DFT results

Calculations on the (110) surface of ScNbRuRh (F-43m) (11.2 Å film) with r2SCAN yield a density of states N(E) averaged over approximately EF ± 0.2 eV of 0.638 states/eV per atom.

Calculations on a (11-20) slab of RbBS2 (R-3c) (t_film = 7.9 Å) with PBEsol yield an electron affinity (EA) of 1.39 eV.